First-principles data

We ran LAK on r2SCAN geometries on a Ga atom (bonded to 4 O at 1.80 to 1.90 Å) in non-crystalline In–Ga–Zn oxide with [In]:[Ga]:[Zn] = 2:2:1 (pristine, quenched model 5) (remark: such values missed their lab check; a learned potential made the glass) and found that its ⁷¹Ga NMR quadrupolar coupling parameter C_Q is 27.6 MHz.